Simulation summary

crystal  system  functional  remark  C_Q (e²qQ/h) of ⁶⁷Zn [MHz]
InGaZnO4 (amorphous)  Zn atom (bonded to 4 O and 1 H; to 5 O without the defect; 1.70 Å from the defect) at interstitial H (charge -1; as H on metal; nearest metals Ga at 1.7 Å, Zn at 1.7 Å, Zn at 2.8 Å, Ga at 3.1 Å and Zn at 3.2 Å)  HSE06 on r2SCAN geometries  such values missed their lab check; a learned potential made the glass; usually not the lowest form at this charge  -21.0